DFT results

compound  symmetry  case  method  remark  Fermi contact hyperfine parameter a of ¹¹⁵In [MHz]  ¹¹⁵In dipolar hyperfine coupling T (A∥ = A_iso + 2T) [MHz]
indium phosphide  -  P-on-In antisite adjacent to Si incorporated on the In sublattice, charge +2, spin 1/2, about Cs symmetry, nucleus: In with 4 P at 2.54 to 2.63 Å, 6.7 Å from the atom with the most spin  r²SCAN on HSE06 geometries  the isotropic part lacks core polarization; in a test radical the isotropic part was over 25% off the all-electron value  132  12.6
bixbyite In2O3  Ia-3  Zr on In's site next to a vacancy of In, charge -1, spin 1/2, on the In site with 6 O at a mean 2.18 Å and the In site with 6 O at a mean 2.19 Å, about C1 symmetry, nucleus: In with 6 O at 2.10 to 2.27 Å, 2.22 Å from the atom with the most spin  DD-PBE0 on HSE06 geometries  this charge is never the stable one; the isotropic part lacks core polarization  -71.4  -2.55